DFT (r2SCAN) run on zinc-blende AlAs in F-43m, Se on As's site finished: Q_Bader(Se), q = +1 = -1.58 e
DFT (r2SCAN) run on sinoite (Si2ON2), substitutional Se impurity at the O site finished: Q_Bader(Se), q = +1 = -0.83 e, Q_Bader(Se), q = 0 = -1.35 e
r2SCAN+rVV10 run on trigonal Te in P3121, Se on Te's site finished: Q_Bader(Se), q = 0 = -0.34 e